{"compound": "YNi2B2C", "space_group": "I4/mmm", "system": "(100) surface, 7.1 Å film", "method": "DFT-PBE", "surface energy [J/m2]": 2.1}
{"compound": "ordered TiSi0.5Ge0.5(010) surface", "space_group": "Cmmm", "system": "8.6 Å film", "method": "vdW-DF-C09", "remark": "doubtful: it includes the strain energy of another functional's geometry", "surface energy [J/m2]": 1.5}
{"compound": "GaPtCa(010) surface", "space_group": "Pnma", "system": "6.6 Å film", "method": "PET-OMAD-S (machine-learned potential)", "surface energy [J/m2]": 1.0}
{"compound": "SnAuIn3(010) surface", "space_group": "Cm", "system": "7.0 Å film", "method": "MACE-MPA-0 (machine-learned potential)", "surface energy [J/m2]": 0.4}
{"compound": "YPtSb", "space_group": "F-43m", "system": "(110) surface, 4.6 Å film", "method": "DFT-PBEsol", "surface energy [J/m2]": 1.2}
{"compound": "rock-salt LaP(001) surface", "space_group": "Fm-3m", "system": "12.1 Å film", "method": "WC", "remark": "doubtful: it includes the strain energy of another functional's geometry", "surface energy [J/m2]": 0.7}
{"compound": "Al2O3", "space_group": "R-3", "system": "(11-20) surface, 9.6 Å film", "method": "DFT-PBEsol", "surface energy [J/m2]": 1.9, "measured": "Al2O3 (phase not stated): mean surface energy = 0.905 J/m² (face)"}
{"compound": "anti-CdCl2-type Cs2O(11-20) surface", "system": "6.2 Å film", "method": "SCAN", "remark": "doubtful: it includes the strain energy of another functional's geometry", "surface energy [J/m2]": 0.3}
{"compound": "NaScSTe", "space_group": "R3m", "system": "(11-20) surface, 6.0 Å film", "method": "DFT-PBE", "surface energy [J/m2]": 0.6}
{"compound": "FeB-type ZrSi(001) surface", "system": "10.6 Å film", "method": "DFT (LDA)", "remark": "doubtful: it includes the strain energy of another functional's geometry", "surface energy [J/m2]": 2.6}
{"compound": "MnP", "space_group": "Pnma", "system": "(100) surface, 7.7 Å film", "method": "DFT-PBEsol", "surface energy [J/m2]": 2.9}
{"compound": "TiSb2(101) surface", "space_group": "I4/mcm", "system": "8.7 Å film", "method": "DFT-PBEsol", "surface energy [J/m2]": 1.1}
{"compound": "zinc-blende CdO(110) surface", "system": "5.4 Å film", "method": "DFT-PBEsol", "surface energy [J/m2]": 0.8, "measured": "CdO (Fm-3m): mean surface energy = 0.5 J/m² (rough surface enthalpy from heat of dissolution of powder, heat of solution calorimetry)"}
{"compound": "MnP-type PdSi(010) surface", "system": "3.4 Å film", "method": "PET-OMat-S (machine-learned potential)", "surface energy [J/m2]": 1.2}
{"compound": "WSiC2(11-20) surface", "space_group": "R3m", "system": "9.3 Å film", "method": "DFT (r2SCAN)", "remark": "doubtful: it includes the strain energy of another functional's geometry", "surface energy [J/m2]": 2.1}
{"compound": "D023 ZrAl3", "space_group": "I4/mmm", "system": "(100) surface, 10.0 Å film", "method": "PET-MAD-S 1.6 (machine-learned potential)", "surface energy [J/m2]": 1.7}
{"compound": "half-Heusler BiPtLu(110) surface", "space_group": "F-43m", "system": "11.5 Å film", "method": "PET-OMat-S (machine-learned potential)", "surface energy [J/m2]": 0.9}
{"compound": "ZnSiN2(11-20) surface", "space_group": "R3m", "system": "6.1 Å film", "method": "SevenNet-l3i5+D3(BJ) (machine-learned potential)", "surface energy [J/m2]": 1.6}
{"compound": "PbZnNP(11-20) surface", "space_group": "P3m1", "system": "5.7 Å film", "method": "DFT-PBEsol", "surface energy [J/m2]": 0.7}
{"compound": "Heusler TiCo2Mn", "space_group": "Fm-3m", "system": "(110) surface, 4.1 Å film", "method": "MACE-MPA-0 (machine-learned potential)", "surface energy [J/m2]": 1.9}
{"compound": "ScNbSi2", "space_group": "Pmn21", "system": "(100) surface, 3.7 Å film", "method": "PET-OMat-S (machine-learned potential)", "surface energy [J/m2]": 1.7}
{"compound": "Ge5C(100) surface", "space_group": "Imm2", "system": "7.6 Å film", "method": "RPBE", "remark": "doubtful: it includes the strain energy of another functional's geometry", "surface energy [J/m2]": 0.8}
{"compound": "SrHfO3", "space_group": "Pnma", "system": "(001) surface, 11.5 Å film", "method": "DFT-PBEsol", "surface energy [J/m2]": 1.3}
{"compound": "ordered Ta0.5Nb0.5N(11-20) surface", "space_group": "P-6m2", "system": "5.9 Å film", "method": "DFT-PBE", "remark": "doubtful: it includes the strain energy of another functional's geometry", "surface energy [J/m2]": 3.1}
{"compound": "TlYMg(10-10) surface", "space_group": "P-62m", "system": "6.5 Å film", "method": "DFT (LDA)", "remark": "doubtful: it includes the strain energy of another functional's geometry", "surface energy [J/m2]": 1.4}
{"compound": "ZnCd2MgS2O2(110) surface", "space_group": "Amm2", "system": "3.5 Å film", "method": "SevenNet-l3i5 (machine-learned potential)", "surface energy [J/m2]": 0.4}
{"compound": "AlScO3(11-20) surface", "space_group": "R3c", "system": "5.1 Å film", "method": "DFT-PBEsol", "remark": "doubtful: it includes the strain energy of another functional's geometry", "surface energy [J/m2]": 1.7}
{"compound": "Ga3Zr(100) surface", "space_group": "I4/mmm", "system": "3.9 Å film", "method": "PET-OMat-S (machine-learned potential)", "surface energy [J/m2]": 1.3}
{"compound": "ZrTiO4", "space_group": "P2/c", "system": "(001) surface, 5.2 Å film", "method": "PET-OMat-S (machine-learned potential)", "surface energy [J/m2]": 1.0}
{"compound": "AgCuSn", "space_group": "I4/mmm", "system": "(100) surface, 4.1 Å film", "method": "DFT (r2SCAN)", "remark": "doubtful: it includes the strain energy of another functional's geometry", "surface energy [J/m2]": 0.8}
{"compound": "Li2AgCl3", "space_group": "Immm", "system": "(010) surface, 5.2 Å film", "method": "PW91", "remark": "doubtful: it includes the strain energy of another functional's geometry", "surface energy [J/m2]": 0.1}
{"compound": "MgZn3O4", "space_group": "P3m1", "system": "(11-20) surface, 4.9 Å film", "method": "PET-OMAD-S (machine-learned potential)", "surface energy [J/m2]": 1.2}